- gaseous [La(nPr)3]2: PBE0-D3(BJ) shortest centre–ligand La–C bond length 2.487 Å, d_max(La-C), center to ligand 2.795 Å, intrinsic atomic orbital (IAO) charge of the central La atom 0.95 e, net atomic charge of the central lanthanum atom by Bader partitioning 1.81 e, d(M···M), M = central atom 2.882 Å
- gaseous La(vinyl)Cl2⁺, doublet, rearranged, cation of: dichloro(vinyl)lanthanum: ωB97X-D3(BJ) minimum internuclear distance r_min(La–C) 2.743 Å, minimum internuclear distance r_min(La–Cl) 2.514 Å
- gaseous [La(iPr)3]2: PBE0-D3(BJ) shortest centre–ligand La–C bond length 2.456 Å, d_max(La-C), center to ligand 2.734 Å, intrinsic atomic orbital (IAO) charge of the central La atom 0.91 e, net atomic charge of the central lanthanum atom by Bader partitioning 1.81 e, d(M···M), M = central atom 3.645 Å
- gaseous LaCp2(hmds), hmds: bis(trimethylsilyl)amido: PBE0-D3(BJ) shortest centre–ligand La–C bond length 2.819 Å, d_max(La-C), center to ligand 2.834 Å, r(La-N) between the central atom and the ligand 2.336 Å, intrinsic atomic orbital (IAO) charge of the central La atom 1.15 e, net atomic charge of the central lanthanum atom by Bader partitioning 1.95 e